Computed values

Within LAK on r²SCAN geometries, an O atom (bonded to 1 In, 1 Ga and 1 Zn at 1.85 to 2.06 Å) in a-InGaZnO4 (low density, 4.75 g/cc) (defect-free, quenched sample 2) (remark: such values missed their lab check; a learned potential made the glass) is found to have a ¹⁷O NMR quadrupolar coupling parameter C_Q of 4.07 MHz.